First-principles data

RPBE run on Co diffusion along the coincidence interface of Cu(111) with O-terminated α-quartz SiO2(0001), matched at 4:1 surface cells, rotated by 0°, SiO2 strained by 2.8% and 2.8% (remark: the same calculation in r2SCAN missed its lab check; an idealized interface) finished: relative energy of substitutional Co, referenced to the most stable Co state there = 0.00 eV, energy of the Co–vacancy complex on Cu sites above the most stable Co configuration there = 0.36 eV, relative stability of the Co interstitial/interstitialcy (energy above the lowest-energy Co state there) = 0.86 eV
rev-vdW-DF2 run on Co diffusion along the coincidence interface of Cu(111) with two sheets of graphene, coincidence lattice of 12:13 surface meshes, azimuthal rotation 16.1°, graphene strained by -1.5% and -1.5% (remark: the same calculation in r2SCAN missed its lab check; an idealized interface) finished: relative energy of substitutional Co, referenced to the most stable Co state there = 0.00 eV, energy of the Co–vacancy complex on Cu sites above the most stable Co configuration there = 0.83 eV, relative stability of the Co interstitial/interstitialcy (energy above the lowest-energy Co state there) = 0.63 eV